Simulation summary

According to MACE-MPA-0 (machine-learned potential), CoZrO3 in R-3 has a mean atomic volume of 12.1 Å^3/atom.
According to PBEsol, monoclinic In$_{2}$SnI$_{4}$ in C2/m has a lattice parameter along the a axis of 16.84 Å, a lattice parameter b of 4.490 Å, a c lattice constant of 9.060 Å, a mass density of 4.742 g/cm³, a mean nearest-neighbour distance of 3.188 Å and a conventional unit-cell parameter β of 119.0 °.